GaN, Mn_Ga–Al_Ga pair, charge +1, spin 3/2, about C1 symmetry, nucleus: Ga with 4 N at 1.93 to 1.95 Å, 3.24 Å from the atom with the most spin
functional: HSE06
remark: the isotropic part lacks core polarization
isotropic hf interaction constant a of ⁶⁹Ga: 22.1 MHz
Ga-69 dipolar hyperfine constant A_dip (A∥ = A_iso + 2A_dip): 1.83 MHz